DFT results

crystal, system, functional, remark, "ε(+2/+1) − E_VBM, Si0.5Ge0.5 [eV]", "ε(+2/0) − E_VBM, Si0.5Ge0.5 [eV]", "ε(+1/0) − E_VBM, Si0.5Ge0.5 [eV]"
O vacancy near the interface of SiO2 on Si-strained Si0.5Ge0.5(001), "0.4 Å from interface 1 in a-SiO2, coordinated by 2 Si", r2SCAN, one site in one model; one charge is only metastable; the same calculation in HSE06 missed its lab check, -0.36, -1.74, -3.12